Computed values

ordered WSe₁.₅Te₀.₅ [P3m1, No. 156], +3% biaxial strain in the (0001) plane / DFT-LDA / strain energy 24.09 meV atom⁻¹ / mean biaxial stress (tension positive) 5.998 GPa
CuAg₂AsTe₄ [I-4, No. 82], +2% biaxial strain in the (110) plane, other dimensions held / HISS / strain energy 7.351 meV atom⁻¹ / mean biaxial stress (tension positive) 1.891 GPa
scheelite WCaO₄, +3.38% shear strain between [110] and [001] / r2SCAN meta-GGA / strain energy 1.574 meV atom⁻¹ / shear component of the stress tensor 1.144 GPa
NbScSrBaO₆ [Cm, No. 8], -0.5% biaxial strain in the (001) plane / DFT (PBEsol) / strain energy 0.623 meV atom⁻¹ / mean biaxial stress (tension positive) -1.504 GPa
B₂NP [Pmn2₁, No. 31], -2.25% uniaxial strain along [010], other dimensions held / PBEsol+D3 / strain energy 8.337 meV atom⁻¹ / uniaxial stress (+ tensile, − compressive) -14.10 GPa
ordered BeZnTe₀.₅Se₁.₅ [Pm, No. 6], -2% biaxial strain in the (100) plane / PET-MAD-S 1.6 (machine-learned potential) / strain energy 7.704 meV atom⁻¹ / mean biaxial stress (tension positive) -3.002 GPa
ZnCd3SSe2Te [Cm], +3% uniaxial strain along [010], other dimensions held / PET-OMat-S (machine-learned potential) / strain energy 5.529 meV atom⁻¹ / uniaxial stress (+ tensile, − compressive) 2.008 GPa
ordered Ga₀.₂₅In₀.₇₅As [P-3m1, No. 164], +1.5% shear strain between [1-100] and [0001] / DFT (PBEsol) / strain energy 0.582 meV atom⁻¹ / shear component of the stress tensor 0.540 GPa
wurtzite MgSe [P6₃mc, No. 186], -1% biaxial strain in the (0001) plane / DFT (PBEsol) / strain energy 1.208 meV atom⁻¹ / mean biaxial stress (tension positive) -0.748 GPa
CaAl2O4 [P21/m], -1.6% biaxial strain in the (001) plane / DFT (PBEsol) / strain energy 6.649 meV atom⁻¹ / mean biaxial stress (tension positive) -6.611 GPa
ordered In₀.₅Al₀.₅Sb [R3m, No. 160], +0.75% biaxial strain in the (0001) plane / DFT (PBEsol) / strain energy 0.919 meV atom⁻¹ / mean biaxial stress (tension positive) 0.739 GPa
ordered AgGaSe₀.₅S₀.₅Te [C2, No. 5], +0.5% biaxial strain in the (001) plane / DFT (PBEsol) / strain energy 0.285 meV atom⁻¹ / mean biaxial stress (tension positive) 0.355 GPa
half-Heusler PtMgSb, +1% biaxial strain in the (110) plane / PET-OMat-S (machine-learned potential) / strain energy 1.336 meV atom⁻¹ / mean biaxial stress (tension positive) 0.998 GPa
3R-WS2 [R3m], +4.5% biaxial strain in the (0001) plane, other dimensions held / r2SCAN+D3(BJ) / strain energy 65.64 meV atom⁻¹ / mean biaxial stress (tension positive) 12.04 GPa
B3 BeS, -1% uniaxial strain along [001] / r2SCAN meta-GGA / strain energy 0.595 meV atom⁻¹ / uniaxial stress (+ tensile, − compressive) -1.254 GPa
Hg₅CdTe₆ [P3m1, No. 156], -1.6% uniaxial strain along [0001] / HSE06 hybrid DFT / strain energy 1.483 meV atom⁻¹ / uniaxial stress (+ tensile, − compressive) -0.864 GPa
Ga₆InAs₅Sb₂ [Imm2, No. 44], +2% biaxial strain in the (001) plane, other dimensions held / PET-OMAD-S (machine-learned potential) / strain energy 7.521 meV atom⁻¹ / mean biaxial stress (tension positive) 2.289 GPa
SbNbO₄ [Cmc2₁, No. 36], +1.6% biaxial strain in the (001) plane / DFT (PBEsol) / strain energy 4.690 meV atom⁻¹ / mean biaxial stress (tension positive) 3.360 GPa
Ruddlesden-Popper TiSr₂O₄ [I4/mmm, No. 139], +0.5% biaxial strain in the (110) plane / PET-OMAD-S (machine-learned potential) / strain energy 0.558 meV atom⁻¹ / mean biaxial stress (tension positive) 1.313 GPa
SnHf₂S₃Se₃ [P3m1, No. 156], +3% biaxial strain in the (0001) plane / vdW-DF-C09 / strain energy 18.54 meV atom⁻¹ / mean biaxial stress (tension positive) 4.114 GPa
GaAl2N3 [I4/mmm], +1.6% biaxial strain in the (001) plane / PET-OMAD-S (machine-learned potential) / strain energy 5.386 meV atom⁻¹ / mean biaxial stress (tension positive) 5.978 GPa
Pb₅Sn₃O₁₂ [P1, No. 1], +0.5% biaxial strain in the (001) plane / MACE-MPA-0 (machine-learned potential) / strain energy 0.353 meV atom⁻¹ / mean biaxial stress (tension positive) 0.723 GPa
ordered Si₀.₅Ge₀.₅O₂ [Cc, No. 9], +1.6% biaxial strain in the (001) plane / PET-OMat-S (machine-learned potential) / strain energy 1.977 meV atom⁻¹ / mean biaxial stress (tension positive) 1.204 GPa
Cs₃H₂F [Immm, No. 71], +1.5% biaxial strain in the (001) plane / SevenNet-l3i5 (machine-learned potential) / strain energy 0.539 meV atom⁻¹ / mean biaxial stress (tension positive) 0.166 GPa